First-principles data

Formula & System & Method & Remark & log10 of the reactive uptake coefficient at 300 °C, excluding site blocking by the layer \\
\hline
CH3CH(CH3)OH(ads) → CH3CH(CH3)O(ads) + H(ads) on Ir(111) at a PF3 precoverage of 2.9 nm⁻² & simulation cell of 1.03 nm² in the surface plane & harmonic transition-state theory on optB88-vdW//rev-vdW-DF2 & the same calculation in rev-vdW-DF2 missed its lab check on clean surfaces' barriers; any barrier to entering the layer is left out; may be too fast, as any rise to the separated fragments isn't counted & -0.8 \\